r2SCAN+rVV10 run on amorphous Ge86Ti14 oxide (remark: a learned potential made the glass) finished: minimum thermal conductivity at 300 K (Cahill-Pohl model) = 0.70 W/mK, Cahill–Pohl κ_min(T → ∞) = 0.74 W/mK, compressional wave velocity = 3.83 km s⁻¹, shear wave velocity = 2.26 km s⁻¹
r2SCAN+rVV10 run on Ge26As5Te44Se25 glass (at.%) (remark: a learned potential made the glass) finished: material density = 4.99 g/cc
r2SCAN+rVV10 run on In2O3–SnO2–Ga2O3 glass (65.8 mol% In2O3, 29.1 mol% SnO2, 5.1 mol% Ga2O3) (remark: a learned potential made the glass; this method failed its lab check; its conductivities tend to be low) finished: κ at 300 K in the Allen-Feldman model = 0.799 W/mK, thermal diffusivity at 300 K = 0.321 mm²/s
r2SCAN+rVV10 run on (SiO2)0.382(SnO2)0.344(Ga2O3)0.146(In2O3)0.127 glass (remark: a learned potential made the glass) finished: mean Born effective charge (BEC) on gallium atoms = 2.96 e, mean Born effective charge (BEC) on indium atoms = 3.29 e, mean Born effective charge (BEC) on oxygen atoms = -1.91 e, mean Born effective charge (BEC) on silicon atoms = 3.32 e, mean Born effective charge (BEC) on tin atoms = 3.92 e
r2SCAN+rVV10 run on (SiO2)0.59(Al2O3)0.205(CaO)0.205 glass (remark: a learned potential made the glass; this method failed its lab check; its conductivities tend to be low) finished: κAF(100 K) = 0.465 W/mK, κAF(150 K) = 0.656 W/mK, κAF(200 K) = 0.787 W/mK, κAF(250 K) = 0.881 W/mK, κAF(400 K) = 1.04 W/mK, κAF(500 K) = 1.10 W/mK
r2SCAN+rVV10 run on (B2O3)0.603(SiO2)0.276(Al2O3)0.121 glass (remark: a learned potential made the glass; the cells have voids; this method failed its lab check; its conductivities tend to be low) finished: κAF(600 K) = 0.879 W/mK
r2SCAN+rVV10 run on amorphous Sb20Ag15As15Se50 (remark: a learned potential made the glass) finished: electronic contribution to the dielectric constant = 12.1, static dielectric constant = 28.3
r2SCAN+rVV10 run on (ZrO2)0.761(La2O3)0.087(SiO2)0.152 glass (remark: a learned potential made the glass) finished: electronic contribution to the dielectric constant = 4.25, static dielectric constant = 21.6